Computed values

interfacial Si occupying the Ga site in the TiN(111)/GaN(10-10) junction, 3.03×10¹⁴/cm²
functional: HSE06
remark: another sort of site lies lower; a lone dopant may differ; an idealized interface; the same calculation in r2SCAN failed its lab check on Si and Ge
Schottky barrier height change for electrons relative to the clean interface: -0.27 eV

Ag/β-Ga2O3(001) contact
functional: r2SCAN
interfacial energy: 1.73 J m⁻²

orthorhombic Nb2B3(010) grown on cubic Lu2Ti2O7(100)
functional: r²SCAN+rVV10
remark: this method failed a lab check: work of separation
interface separation energy: 1.88 J m⁻²

bcc Mo(100) grown on tetragonal PtS(101)
functional: r²SCAN+rVV10
shortest nearest-neighbor distance across the interface: 2.40 Å
potential step due to the interface dipole: -1.44 eV